DFT results

bare NiSi (010) substrate (Pnma axes, b < a, c), O atom (bonded to Ru, and to Si of the surface; one of 3 alike) of intact adsorbed RuO4, coverage 0.89 per nm²; r2SCAN ΔSCF on r2SCAN+rVV10 geometries (remark: not checked against measurements; the thin slab distorts; the surface is metastable, as it has a lower form; partly dissociated, with a bond stretched by over 18%; at best metastable, as a reacted form is lower); ΔBE(O 1s) vs. O bonded to Ru in RuO4(g) (adsorbate-free surface work function Φ added): -5.40 eV; O 1s CLS in the initial-state approximation, relative to O bonded to Ru in gas-phase RuO4, after addition of the adsorbate-free slab's work function: -2.88 eV; O 1s BE shift due to final-state effects, referenced to O bound to Ru in RuO4 vapor (WF of the adsorbate-free surface added to the BE): -2.52 eV